Computed values

| compound | case | method | remark | result |
|---|---|---|---|---|
| pristine Co(0001) | C atom (bonded to 3 H and S) of intact adsorbed MeSH, adsorption density 1.19 nm⁻² | PBEsol ΔSCF on r²SCAN+rVV10 geometries | its lab check passed, but had no case like this; at best metastable, as a reacted form is lower | core-level C 1s binding energy (from the Fermi level, calibrated to one measured line) 284.97 eV |
| bare m-HfO₂(001) surface | ordered monolayer of the alcohol C8H18O (R-OH → RO* + H*, R = octyl, H* on a surface anion) | r²SCAN+rVV10 on rev-vdW-DF2 geometries | this kind of calculation missed its lab check | packing density with the lowest energy per molecule (out of 2.53 and 3.79) 2.53 molecules/nm² |
| excess Cu atom in non-crystalline GeS₂ | mean over the most stable site of each cell | r2SCAN meta-GGA | not checked against measurements; a learned potential made the glass; the guest binds to a flaw of the glass in some cells; a charge between them is left out, as it didn't stay on the guest | transition level above valence band (+1/-1) 0.61 eV |
| low-density a-InGaZnO₄ model with ρ = 5.24 g·cm⁻³ | In atom (bonded to 6 O at 2.15 to 2.53 Å), quenched structure 8, no defects | r²SCAN with semicore states | such values missed their lab check, which had only other elements; a learned potential made the glass | quadrupole coupling C_Q of ¹¹⁵In 240 MHz |
| amorphous Ta2O5 with 4.7 OH per nm² | reaction Ru(tmm)(CO)3 → Ru(tmm)(CO)2* + CO (Ru(tmm)(CO)3 = tricarbonyl(trimethylenemethane)ruthenium) at a full inhibitor layer of butanethiol (bound by BuSH + OH* → C4H9S* + H2O; 3.1 per nm²), less one molecule per cell,, 1.27 nm² cell, gas at 10 Pa | transition-state theory on ωB97M-V//r²SCAN+rVV10 | not checked against measurements; an unconfirmed saddle; one patch of a glass that a learned potential made; the slab has a lower form; with estimated vibrations | log10 of the rate constant of the reaction from the adsorbed state in s⁻¹ (250 °C) -8.6 |
| P21/c monoclinic phase of Hf₀.₅Zr₀.₅O₂ with Pb dopants at 6.25% of cation sites and charge-neutralizing O vacancies at 3.12% of sites | 0 GPa, Hf₁₅Zr₁₅Pb₂O₆₂ quasirandom supercell, single configuration | DFT (PBEsol) | not checked against measurements | mean optical permittivity 5.31 |
| gaseous CoH(CO) | name: carbonylhydridocobalt | ωB97M-V without VV10//ωB97X-D3(BJ) | not checked against measurements | mean static electronic polarizability 6.92 Å³ |
| 1,3-dimethylimidazol-2-ylidene adsorbed on β-Si3N4(0001) with 6.0 F and 6.0 NH per nm² | coverage 0.67 per nm², intact | ωB97M-V//r²SCAN+rVV10 | not checked against measurements | adsorption energy (negative if bound) -0.63 eV |
| dissociative electron attachment to gas-phase Ga(OAc)₂ forming OAc⁻ and Ga(OAc) | - | r²SCAN-D4//ωB97X-D3(BJ) | not checked against measurements | thermochemical threshold energy at 0 K -0.62 eV |
| organosilicate glass (SiCOH) with one methyl group to three Si (modelled as Si30C10O55H30) | reaction Si-CH3 + H2O → Si-OH + CH4 of one molecule with one Si-CH3 bond, at one 1.83 Å bond picked as typical, with the attacked Si bonded to O at 1.61, O at 1.62, O at 1.64 and C at 1.83 Å, and the leaving C to 3 H and 1 Si at angles of 110°, 111° and 112° to the bond | PBE0-D3(BJ) on r²SCAN+rVV10 geometries | not checked against measurements; the glass is a bond-switching model | energy of the molecule beside the bond before it reacts (relative to the free gas and the empty glass) -0.26 eV |
| gaseous Mg(CF3)2 | name: bis(trifluoromethyl)magnesium | ωB97X-D3(BJ) | - | Hirshfeld charge on the Mg atom 0.78 e; Hirshfeld charge on each trifluoromethyl ligand -0.39 e |
| Σ9(114) boundary between two fcc Al grains tilted symmetrically about [1-10] | - | LAK + Landauer transport | the same calculation in r2SCAN missed its lab check | specific resistance 0.341 fΩ m²; mean electron reflection probability 32.6 %; Landauer conductance per area 0.9579 ×10¹⁵ S/m² |
| pristine Rh(111) | surface Rh atom (bonded to 9 Rh, and to N of the adsorbate; 0.2 Å above the adsorbate-free surface's top heavy atom; one of 2 alike) beside intact adsorbed SiMe2(NMe2)2, adsorption density 1.01 nm⁻² | r²SCAN+rVV10 | - | shortest bond length Rh-Rh 2.69 Å; longest bond length Rh-Rh 2.77 Å; bond length Rh-N (to the adsorbate) 2.23 Å |
| MgZn2-type ScRu₂ | r²SCAN geometry | r²SCAN + Boltzmann transport with a constant relaxation time | this method missed its lab check on Hall coefficients for a constant mean free path; a component's sign depends on the scattering that is assumed; so anisotropic that a polycrystal's value can lie far from the mean | ordinary weak-field Hall coefficient at 295 K (negative if electron-like) (field along a) 2.46 ×10⁻¹⁰ m³/C; ordinary weak-field Hall coefficient at 295 K (negative if electron-like) (field along c) 2.78 ×10⁻¹⁰ m³/C; ordinary weak-field Hall coefficient at 295 K (negative if electron-like) (averaged over directions) 2.56 ×10⁻¹⁰ m³/C |
| gaseous As(OMe)2 | name: dimethoxoarsenic | ωB97M-V//ωB97X-D3(BJ) | - | As 4p share of the extra electron's orbital in the relaxed anion 90 %; O 2p share of the extra electron's orbital in the relaxed anion 5 %; root-mean-square radius of the extra electron's orbital in the relaxed anion 1.8 Å |
| F-terminated α-cristobalite SiO₂(101) surface (4.9 F/nm²) after replacement of 3.7 O atoms per nm² with 2 F each | 1.63 nm² surface cell | r²SCAN+rVV10 | - | mean Bader charge (added F bonded to 1 Si) -0.86 e; mean F-Si bond length (added F bonded to 1 Si) 1.571 Å |